First-principles data

Ba2O6RuZr [P4/mmm] | AM05 (remark: not the ground state; doubtful: it includes the strain energy of another functional's geometry) | formation enthalpy -2.6 eV/atom
SrF2 [Pnma] | LDA | orientationally averaged effective hole mass (harmonic average) 2.124 m_0
InGaS2, sheet, +1.5% biaxial strain in its plane | r²SCAN (remark: doubtful) | electron affinity 4.6 eV
scheelite-type zirconium orthosilicate, -1% biaxial strain in the (001) plane | rigid-ion Morse (force field) | strain energy 3.916 meV per atom | average in-plane normal stress (+ tensile, − compressive) -6.429 GPa
AlBGa2N4 [Pm], -3% biaxial strain in the (001) plane | rSCAN | calculated band-gap energy 2.4 eV
B1 yttrium mononitride, -1.6% uniaxial strain along [110] | PBE | calculated density 5.880 g/cm^3 | nearest-neighbor distance averaged over all atoms 2.432 Å | shortest center-to-vertex distance in the N coordination polyhedron 2.432 Å | longest N–neighbour distance in the first coordination sphere 2.456 Å | mean lateral strain ε_lat 0.316 %; vs observed: unstrained YN (Fm-3m): density = 5.89 g/cm³ (X-ray density)
LuAlO3 [C2/m] | vdW-DF-cx (remark: doubtful: it includes the strain energy of another functional's geometry) | formation enthalpy -3.3 eV/atom
YScAlN3 [I4mm] | revPBE | orientationally averaged effective hole mass (harmonic average) 0.401 m_0
C2SiTi3 [P63/mmc], -1.6% biaxial strain in the (0001) plane | PBE | DOS near EF (about ±0.4 eV) 0.316 states/eV per atom | strain energy 9.024 meV per atom | average in-plane normal stress (+ tensile, − compressive) -6.742 GPa
AuAgCu2 [P4/mmm] | PBE (remark: doubtful: it relaxed to a cell whose proportions differ from the given one's by over 8%; without LO-TO splitting) | highest optical phonon frequency at Γ 214 cm-1
CuO8ScW2 [P2] | MACE-MPA-0 (machine-learned potential) | GH 41.55 GPa | E_Hill 111.8 GPa | VRH Poisson's ratio 0.345 | longitudinal wave velocity of the polycrystalline aggregate 5.040 km s⁻¹ | shear sound speed (polycrystalline) 2.449 km s⁻¹ | Debye temperature ΘD from the average sound velocity 357.2 K
Co6NdSbSi5 [P-6m2] | PBE (remark: 4f levels left out) | calculated gap between occupied and unoccupied bands at the sampled k-points (may overestimate the band gap, reported as 0 below 0.1 eV) 0.00 eV